HSE06 (partly with r2SCAN force constants) + T-matrix and Boltzmann transport run on C (Fd-3m), Zn on C's site, charge -2, no free-carrier scattering, 1e20 defects/cm³, 300 K, relaxation-time approximation (remark: the same calculation in r2SCAN missed its lab check on dopants that give free carriers; from a small supercell, whose images affect the defect strongly) finished: frequency at which the cumulative κL reaches 50% of its total = 5.5 THz, phonon mean free path (MFP) at which cumulative κ reaches 50% of the total = 880 nm
PBE0-D3(BJ)//ωB97X-D3(BJ) run on vapor-phase elimination of atomic O from ReO3Br to give ReO2Br (remark: not checked against measurements) finished: BDE at 0 K = 5.96 eV
rev-vdW-DF2 run on the reaction Mo(NH2)F3* → Mo(NH)F3* + H* on Mo/N-terminated β-Mo2N(001) (remark: this method missed its lab check; the program warned about an electronic state) finished: activation barrier relative to the adsorbed reactant = 1.12 eV
LAK with a full core hole on r2SCAN geometries run on melt-quenched amorphous InGaZnO4 (quench rate 270 K/ps), O atom (neighbours Zn at 1.86 Å (which has 4 O), In at 2.08 Å (6 O), In at 2.08 Å (6 O)), quenched structure 2, no defects, broadening of 1 eV, energy axis shifted so the ZnO peak matches experiment (remark: such values missed their lab check; a learned potential made the glass) finished: O K-edge absorption onset at a cross section of 0.25 Mb = 531.52 eV, O K-edge absorption centroid position in the 528–548 eV window = 538.43 eV, energy position of peak 1 of 2 in the O K-edge X-ray absorption near-edge structure = 533.2 eV, O K-edge NEXAFS peak energy (2nd peak out of 2) = 536.4 eV
a collision-limit estimate on CCSD(T)//PBE0-D3(BJ) run on gas-phase reaction ReCp(CO)3 → ReCp(CO)2 + CO (remark: not checked against measurements) finished: upper-limit estimate of log10(k∞ / s⁻¹) at T = 200 °C = -12.8, upper-limit estimate of log10(k∞ / s⁻¹) at T = 300 °C = -7.4, upper-limit estimate of log10(k∞ / s⁻¹) at T = 400 °C = -3.7
scalar-relativistic r2SCAN run on an isolated pair of neutral P and Au atoms, lowest electronic state found, positive if the Au end is positive finished: dipole moment function μ(R) at R = 1.2 Å = 0.33 D, dipole moment function μ(R) at R = 1.3 Å = 0.71 D, dipole moment function μ(R) at R = 1.4 Å = 0.99 D, dipole moment function μ(R) at R = 1.5 Å = 1.21 D, dipole moment function μ(R) at R = 1.6 Å = 1.37 D, dipole moment function μ(R) at R = 1.8 Å = 1.55 D
r2SCAN with HSE06 band edges run on diamond-cubic Ge (Fd-3m), Hf on Ge's site (remark: a charge may not be stable; a further charge may be stable; this method missed its lab check) finished: upper limit of the stable charge-state range = 0.00 e, lowest thermodynamically stable charge state = -1 e
r2SCAN+rVV10 run on an antiparallel bilayer of WSi2N4 sliding from AbBcBbA BaAcAaB to AbBcBbA CbBaBbC stacking, sites lettered from the bottom, anions in capitals finished: lattice parameter fixed to that of the isolated monolayer = 2.895 angstrom
r²SCAN run on cubic NiAl (Pm-3m), pure shear stress on the (123) plane in the [-1-11] direction finished: frequency of the softest non-translational phonon mode in a small supercell under 35% shear strain (negative values denote imaginary modes) = 2.66 THz
RPBE//rev-vdW-DF2 run on reaction Ni(CH3N(CH3)CH2C(CH3)O)(dmap)* → Ni(dmap)* + CH3N(CH3)CH2C(CH3)O* on Ni/Si-terminated NiSi(111), dmap: 1-dimethylamino-2-propoxide (remark: the saddle has no imaginary mode on a rigid slab; the surface itself rearranges; further bonds break past the saddle) finished: activation barrier relative to the adsorbed reactant = 0.12 eV
r²SCAN run on cubic Ir (Fm-3m), stretched along [221], otherwise unconstrained finished: effective elastic modulus of the slowest sound wave at tensile strain ε = 5% = 130.7 GPa
rev-vdW-DF2 run on one Ti atom filling a single Ru vacancy 1.3 Å beneath the Al-terminated (100) facet of RuAl (remark: this method missed its lab check on pure metals) finished: E_f(Ti_Ru) with respect to solid Ti and Ru = 0.59 eV, E_seg (vs. equivalent site 4.3 Å deep, negative when this site is preferred) = 0.72 eV
PBEsol on rescaled r2SCAN geometries run on hexagonal TaN (P-6m2), B_i diffusion, host N pushed off its site and replaced by B in the relaxed initial state (remark: not checked against measurements; the path seems to pass a lower site, so the real barrier is higher; reaching this path from the most stable site may cost more) finished: diffusion barrier in the (001) plane without zero-point correction = 0.65 eV, ZPE-corrected (001) in-plane migration barrier (ZPE from r2SCAN) = 0.61 eV
r²SCAN run on planar-constrained hexagonal h-GaN doped with Zr on 6.25% of cation sites and charge-balanced by 2.08% cation vacancies, stress-free, Ga44Zr3N48 SQS supercell, one configuration (remark: the same calculation in HSE06 missed its lab check) finished: calculated band gap (counting any defect levels) = 1.8 eV
ωB97M-V/SMD//B3LYP-D4 run on the aqueous cleavage of the In-Sb bond of InCl2(H2O)-SbH2 (a cluster model of InSb) by H3PO4, 3 further explicit waters, etchant at 1 mol/L, a path on which the metal first binds the new group (remark: this method missed its lab check; includes the metal's uptake of water; the metal may hold too few waters) finished: G(product complex) − G(separated reactants) at 25 °C = 36.4 kJ/mol
r2SCAN ΔSCF on r2SCAN+rVV10 geometries run on adsorbate-free Rh(111), Cl atom (bonded to Al, and to Rh of the surface) of intact adsorbed AlMe2Cl, adsorption density 1.01 nm⁻² (remark: its lab check passed, but had no case like this; partly dissociated, with a bond stretched by over 18%; at best metastable, as a reacted form is lower) finished: binding energy Eb of the chlorine 2p3/2 level with respect to the Fermi energy after calibration to one experimental line = 198.52 eV